Calculated properties

HSE run on tetragonal Nb₃Pt₄ (space group I4/mmm, no. 139) (remark: without LO-TO splitting) finished: maximum zone-center phonon frequency (no LO-TO splitting) = 249 cm^-1
vdW-DF-cx run on hexagonal MoNi₅ (space group P6̄2m, no. 189) finished: average volume per atom = 11.2 A^3/atom
BEEF-vdW run on rhombohedral MnFe₂Ni (space group R3̄m, no. 166) finished: DOS within ~0.2 eV of EF = 1.009 states/eV per atom, average electron speed at the Fermi level = 2.691 10⁵ m/s, spin polarization near EF = -32.82 %, largest single-site spin moment (m_max) = 2.906 μB
LDA run on perovskite strontium ferrate(IV) finished: DOS within ~0.4 eV of EF = 0.266 states/eV per atom, spin polarization near EF = -35.50 %, largest single-site spin moment (m_max) = 2.527 μB [experiment: ordered moment 2.7 μB (cubic perovskite, for Fe, spiral order, near-stoichiometric oxygen)]
HSE run on trigonal ZrSn₃S₇Se (space group P3m1, no. 156) (remark: doubtful: it includes the strain energy of another functional's geometry) finished: ΔEf = -0.75 eV atom⁻¹
GGA-PBEsol run on rhombohedral Ca₂Pd₃Si (space group R3̄m, no. 166), +2% biaxial (112̄0) strain at constant perpendicular cell length (remark: without LO-TO splitting) finished: maximum zone-center phonon frequency (no LO-TO splitting) = 250 cm^-1
r²SCAN run on triclinic InFeBr₆ (space group P1̄, no. 2) finished: average electron effective mass = 1.73 m0
PET-OMAD-S (machine-learned potential) run on In2Al3N5 (space group R-3m), -1% uniaxial strain along [11-20] finished: strain energy per atom = 1.127 meV per atom, applied uniaxial stress (σ > 0 for tension) = -3.613 GPa
GGA-PBEsol run on monoclinic Ir₂Bi₂SeS (space group P2₁, no. 4) (remark: doubtful) finished: average high-frequency dielectric constant = 24.05, long-wavelength index of refraction (isotropic average) = 4.904
PET-MAD-S 1.6 (machine-learned potential) run on wurtzite-derived Mg₂PN₃ finished: ΔEf = -1.16 eV atom⁻¹
GGA-PBEsol run on trigonal cobalt metaphosphate (CoP₂O₆) (space group P3̄1m, no. 162) (remark: not the ground state; without LO-TO splitting) finished: maximum zone-center phonon frequency (no LO-TO splitting) = 844 cm^-1
HSE06+BSE run on cubic BaZrO3 (space group Pm-3m) finished: refractive index at 589 nm including excitonic effects = 2.238